Calculated properties

At the r²SCAN level, Gd(SO4)Cl (space group P21/c) shows a nearest-neighbour S–O distance of 1.46 Å, a nearest-neighbour Gd–O distance of 2.29 Å and a nearest-neighbour Gd–Cl distance of 2.76 Å.
According to r²SCAN, Ba8AgGa2 (space group C2/m, #12) has a nearest-neighbour Ba–Ga distance of 3.36 Å and a nearest-neighbour Ba–Ag distance of 3.51 Å.
At the r2SCAN+rVV10 level, MgZnTe2 (space group Pnma, #62) shows a nearest-neighbour Zn–Te distance of 2.60 Å and a nearest-neighbour Mg–Te distance of 2.76 Å.
At the r²SCAN level, MgMnCu4In2 (space group P4/mmm) shows a nearest-neighbour Cu–In distance of 2.67 Å, a nearest-neighbour Mn–Cu distance of 2.67 Å and a nearest-neighbour Mg–Cu distance of 2.74 Å.
According to r²SCAN, Tb2MgPd2 (space group P4/mbm) has a smallest palladium–palladium separation d_min of 2.85 Å, a nearest-neighbour Tb–Pd distance of 2.87 Å and a nearest-neighbour Mg–Pd distance of 3.00 Å.
According to r²SCAN, Ti4NbIn3 (space group I4/mmm) has a nearest-neighbour Ti–In distance of 2.84 Å and a nearest-neighbour Ti–Nb distance of 2.84 Å.
According to r2SCAN+U, Li6V2OF11 (space group P1, #1) has a nearest-neighbour V–O distance of 1.69 Å, a nearest-neighbour Li–F distance of 1.80 Å and a nearest-neighbour V–F distance of 1.89 Å.
At the r²SCAN level, Ni2NbGa (space group P63/mmc, #194) shows a nearest-neighbour Ni–Ga distance of 2.41 Å and a nearest-neighbour Ni–Nb distance of 2.59 Å.
At the r²SCAN level, MgZr2Ta (space group Cmmm, #65) shows a nearest-neighbour Zr–Ta distance of 2.93 Å and a smallest magnesium–magnesium separation d_min of 3.00 Å.
At the r²SCAN level, Ca3Zn2Al7 (space group R-3m, #166) shows a nearest-neighbour Zn–Al distance of 2.63 Å, a smallest aluminum–aluminum separation d_min of 2.75 Å, a nearest-neighbour Ca–Al distance of 3.23 Å and a nearest-neighbour Ca–Zn distance of 3.24 Å.
According to r2SCAN+rVV10, SrTe3 (space group Pnma) has a smallest tellurium–tellurium separation d_min of 2.81 Å and a nearest-neighbour Sr–Te distance of 3.34 Å.
At the r²SCAN level, Sc6NbIn5 (space group Cmmm, #65) shows a nearest-neighbour Sc–In distance of 2.91 Å and a nearest-neighbour Sc–Nb distance of 2.98 Å.